Computed values

formula; symmetry; method; elastic modulus C44 [GPa]; ν (Hill average); polycrystalline longitudinal sound velocity [km/s]; aggregate shear-wave velocity V_S [km/s]; Debye temperature derived from elastic moduli [K]
Pd1 V2; P4/nmm, No. 129; PET-OMAD-S (machine-learned potential); 56.25; 0.376; 5.476; 2.441; 344.2